PET-MAD-S 1.6+D3(BJ) (machine-learned potential) run on Ca2Mg2PAsI2 in #10 finished: shear modulus (Hill average) = 25.12 GPa, Young's modulus (Hill average) = 61.36 GPa, highest zone-centre vibration of the computed cell = 336.7 cm⁻¹, Poisson's ratio (Hill average) = 0.222, longitudinal speed of sound in a polycrystal = 4.351 km/s, transverse speed of sound in a polycrystal = 2.602 km/s
MACE-MPA-0 (machine-learned potential) run on Y3LuGa4 in Cm finished: shear modulus (Hill average) = 34.85 GPa, Young's modulus (Hill average) = 87.24 GPa, highest zone-centre vibration of the computed cell = 172.3 cm⁻¹, Poisson's ratio (Hill average) = 0.252, longitudinal speed of sound in a polycrystal = 4.081 km/s, transverse speed of sound in a polycrystal = 2.351 km/s